{"compound": "ReRu3(0001) surface", "space_group": "P6_3/mmc", "system": "film thickness 6.5 Å", "method": "GGA-PBE", "work function [eV]": 4.89}
{"compound": "MoS5SeW2", "system": "Bi-for-S substitution (Bi_S) (site 4 of 5) in a sheet, on 1 of 15 sublattice sites", "method": "GGA-PBE", "lattice constant a [Å]": 3.223, "lattice constant b [Å]": 16.65, "height between the outermost atoms [Å]": 3.807, "mean distance from the doped site to its 3 nearest neighbours [Å]": 2.897, "change in area per atom [%]": 0.448}